Crystal, System, Functional, Remark, Segregation energy from its most stable site in bulk CoSi2 (negative if bound) [eV]
"O at an interstitial site of the asymmetric (1 -5 5)/(-7 -1 1) grain boundary (Σ17, 61.9°) in fluorite CoSi2", "stability rank 2 (of 77 sites, from the most stable down) by ML interatomic potential, 0.99 solute atoms per nm² of area", r2SCAN, not checked against measurements; may depend on the cell's size, -1.11